Computed values

DD-r2SCANH gives In2Si2O7 (P21/c) a calculated energy gap of 6.16 eV. r2SCAN gives S3 Sr1 Y2 (P-3m1, #164) (P-3m1 chemical order, 33% hetero-pairs) a calculated energy gap of 0.00 eV. HSE06 predicts that Ag1 Ga1 Hg2 S4 (I-42m, #121) has a calculated energy gap of 1.22 eV. r2SCAN+D3(BJ) gives LiGaSe₂ (lithium gallium diselenide) (P4/nmm, #129) (Pccm chemical order, 0% hetero-pairs) a calculated energy gap of 0.00 eV. When LiGaSe2 (Pna21) is measured, the band gap is 3.34 eV (single crystal, 298 K). PBEsol+DMFT predicts that Fe1 Rh4 Zr1 (F-43m, #216) has a calculated energy gap of 0.00 eV. r2SCAN predicts that alpha-niobium(IV) oxide (+1.2% [001]/[110] shear strain) has a calculated energy gap of 0.70 eV. In the lab, unstrained NbO2 (I41/a) shows a band gap of 0.88 eV. rVV10 predicts that Hf2Zr3N4 (P-3m1) has a calculated energy gap of 0.00 eV. HSE06 predicts that As5 In6 P1 (C222, #21) (+2% (100) biaxial strain) has a calculated energy gap of 0.28 eV.